First-principles data

Compound; System; Theory; Remark; Electron affinity χ [eV]
WTe₂; 2D slab, -0.5% biaxial strain in its plane; optB86b-vdW; -; 3.7
Sb₂SeTe₂; 2D slab, +2% biaxial strain in its plane; PBE; doubtful; 4.5